Simulation summary

r²SCAN+D4 gives arsenic dioxide (space group Pmna) (at 1.5 GPa) an electronic DOS in a window of about ±0.4 eV centered on the Fermi energy of 0.021 states/eV per atom.